Calculated properties

Q: What does HSE06 give for the (100) surface of MgAgCu2 in I4/mmm (3.8 Å film) (remark: doubtful)?
A: The workfunction is 3.9 eV.

Q: What does N12-SX give for BiGaO3 in #62 (remark: doubtful)?
A: The conduction-band effective mass is 0.80 m0.

Q: What does r²SCAN+SOC give for the (010) surface plane of Ti5WGe2Si2 in #65 (t_film = 6.5 Å)?
A: The mean density of states in a window of roughly ±0.2 eV centred on EF is 0.754 states/eV per atom.

Q: What does r²SCAN+rVV10 give for the (11-20) surface plane of NiCo2Ge2 in #187 (t_film = 7.7 Å) (remark: not the ground state)?
A: The surface formation energy is 1.7 J/m2.

Task: estimate the HSE06 result for hafnium incorporated on the calcium sublattice (Hf(Ca)) in Ca2RhPt3Si4 in #21 (substituted fraction x = 1/6).
Answer: ΔE_sub 0.4 eV

Task: estimate the BEEF-vdW result for iron tetrachloride (FeCl4) in #65.
Answer: highest spin magnetic moment among all atomic sites 2.895 μ_B

Q: What does HSE06 give for LaY4Ag in #123 (remark: doubtful: it includes the strain energy of another functional's geometry)?
A: The formation energy from the elements is -0.1 eV per atom.

Q: What does PBEsol give for germanium incorporated on the phosphorus sublattice (Ge(P)) in Zn3PBrI2 in #6 (substituted fraction x = 1/4) (remark: doubtful)?
A: The ΔE_sub is 2.1 eV.

Task: estimate the r²SCAN result for NbCu2 in #139.
Answer: lattice parameter a 2.726 Å, c lattice constant 11.04 Å, ρ_calc 8.906 g/cm^3, ⟨dNN⟩ 2.565 Å and shortest interatomic distance d_min 2.484 Å

Q: What does r²SCAN give for Sc3RuPd2 in #123?
A: The formation energy from the elements is -0.9 eV per atom.

Q: What does r²SCAN give for the (001) surface plane of tungsten digermanide (WGe2) in #62 (t_film = 12.8 Å)?
A: The workfunction is 4.1 eV.

Q: What does vdW-DF3-opt2 give for PdTl6 in #123?
A: The mean density of states in a window of roughly ±0.4 eV centred on EF is 0.476 states/eV per atom.